First-principles data

| Crystal | Space group | Theory | Computed E_gap [eV] | lab value |
|---|---|---|---|---|
| Tc3GeAs6 | R-3m | HSE06 hybrid DFT | 1.02 | - |
| TaLaO4 | C2/c | HSEsol | 5.58 | - |
| ordered MgSe0.5S0.5 | P-4m2 | r2SCAN meta-GGA | 3.47 | - |
| YKCs2H4F2 | I4/mmm | HSE06 hybrid DFT | 3.78 | - |
| Bi2Sr9Te6 | P-1 | HSE06 hybrid DFT | 1.54 | - |
| TiNbAl2 | Cmmm | r2SCAN meta-GGA | 0.00 | - |
| SiO2 | Pm-3m | r2SCAN meta-GGA | 6.38 | SiO2 (amorphous, fused silica): band gap 9.0 eV (298 K) |
| RhLaO3 | Pnma | HSE06 hybrid DFT | 2.14 | band gap 1.35 eV |